Computed values

gaseous V(NEtMe)3, name: tris(ethylmethylamido)vanadium by B2GP-PLYP-D3(BJ)//ωB97X-D3(BJ) (remark: not checked against measurements) => IE_v 6.76 eV, adiabatic electron affinity EA_ad 0.54 eV, anion vertical electron detachment energy (VEDE) 1.02 eV
the aqueous equilibrium [HfCl3(OH)3]²⁻ + Cl⁻ + H⁺ ⇌ [HfCl4(OH)2]²⁻ + H2O by LC-ωPBE-D3(BJ)/SMD//B3LYP-D4 with no outer waters and a literature proton hydration energy (remark: not checked against measurements, and ωB97M-V/SMD's mean absolute error on binding constants is 8.1 log units) => log10(Keq) at T = 25 °C 11.5
Al8Mo3 (C2/m), jump of one host Al atom into a neighboring Al vacancy, 2.69 Å jump with fractional vector 0.04, -0.5, -0.19, from the 4i Al site whose nearest neighbor is Al at 2.65 Å to the 4i Al site whose nearest neighbor is Al at 2.68 Å, cell with β = 101° by r2SCAN + a wind-force scattering model (remark: this method missed its lab check; the scattering model may not suit this case; may be far off, as the crystal has few carriers; the calculated sign isn't robust; its sign is often wrong in transition metals) => wind effective valence times resistivity, K, with the current parallel to the atomic jump (negative sign for a wind force along the electron flow) -824 μΩ-cm
initially bare Ge(100), with buckled dimers (p(2×2)), after adsorbing 6.3 HCl per nm², removal of one surface atom as GeCl2(g), 1.28 nm² cell by rev-vdW-DF2//r2SCAN+rVV10 (remark: not checked against measurements; a rebuilt layer, which a real surface needn't reach; an upper bound) => ΔE_removal at the most favorable site found, with any ligands drawn from the surface 0.77 eV
BP (F4̄3m, cubic), four-layer hexagonal inclusion on (111), both interfaces combined by LDA on r2SCAN geometries => electron potential energy discontinuity at the fault, positive if higher on the cation-face side -0.210 eV
indium-doped wurtzite AlN (16.7% of cation sites), (0001) film, -3% biaxial strain, one Al₄₀In₈N₄₈ SQS, single-domain by DFT-PBEsol (remark: not checked against measurements) => e33 piezoelectric coefficient 0.93 C m⁻², e31 piezoelectric coefficient -0.79 C m⁻², e15 piezoelectric coefficient -0.58 C m⁻², thin-film piezoelectric stress constant e31,f (clamped) -1.04 C m⁻²
a-InGaZnO₄, Zn atom (bonded to 4 O at 1.93 to 2.03 Å), quenched sample no. 5, free of defects by LAK on r2SCAN geometries (remark: such values missed their lab check; a learned potential made the glass) => ⁶⁷Zn C_Q -21.0 MHz
a-In₂O₃, hydroxyl's O at interstitial H (charge +1) by r2SCAN with half a core hole (remark: such values missed their lab check; a learned potential made the glass; some sites aren't minima in HSE06; some sites include a lasting rearrangement of the glass) => defect-induced shift of the O K-edge XANES centroid for the same atom (mean of 16 sites) 1.57 eV, O K-edge XAS center-of-mass shift relative to the same atom with no defect (bottom of the range over 16 sites) 1.15 eV, O K-edge absorption centroid shift relative to the same atom without the defect, maximum over 16 sites 2.20 eV, 1σ width of the distribution of O K-edge absorption centroid shifts over 16 sites 0.29 eV, shift of the centroid of the O K-edge absorption (relative to the same atom without the defect, mean over the 4 sites where it's bonded to 2 In) 1.66 eV, shift of the centroid of the O K-edge absorption (relative to the same atom without the defect, mean over the 11 sites where it's bonded to 3 In) 1.54 eV
Au single atom + V_Se(top) + V_Se(bottom), nearest pair, in free-standing 1T-PtSe₂ monolayer by HSE06+rVV10 on r2SCAN+rVV10 geometries (remark: the same calculation in r2SCAN+rVV10 missed its lab check) => −ΔE_ads at the most stable site, relative to the free atom 3.99 eV, energy at the penetration transition state, referenced to the free atom -1.92 eV, energy at the most stable site relative to an adatom on the pristine sheet -2.63 eV, energy at the through-sheet saddle point with respect to an adatom on the defect-free sheet -0.56 eV
orthorhombic (Pca2_1) Hf₀.₅Zr₀.₅O₂(001) ferroelectric capacitor with W(110) electrodes at zero bias, single-domain cation-ordered film of 8 cation layers, sharp interfaces, bcc W electrodes strained to the film lattice, P relative to cubic fluorite by RPBE on r2SCAN+rVV10 geometries (remark: not checked against measurements) => out-of-plane electric field in the film (negative when opposite to the polarization) 1.4 MV/cm
amorphous In-Ga oxide (In:Ga = 3:1), O atom (bonded to 2 In and 1 Ga at 1.91 to 2.19 Å), defect-free, quenched sample 1 by r2SCAN with semicore states (remark: such values missed their lab check; a learned potential made the glass; the sign means little, as η is near 1) => oxygen-17 quadrupolar coupling C_Q -3.92 MHz
bare (100)-oriented silicon surface with asymmetric dimers in a primitive (2×2) pattern, Al atom (in CH3Al; bonded to C, and to 3 Si of the surface) of reacted AlHMe2 (split into CH4Al (on Si) and CH3 (on Si)), surface concentration Γ = 0.85 nm⁻² by r2SCAN on r2SCAN+rVV10 geometries (remark: other products may be lower) => Bader atomic charge q(Al) in the electronic ground state 1.96 e, net Bader charge of the core-ionized aluminum atom, core-hole charge included 1.00 e, number of electrons gained by the adsorbate on core-hole formation from Bader analysis, which overestimates the charge transfer 1.67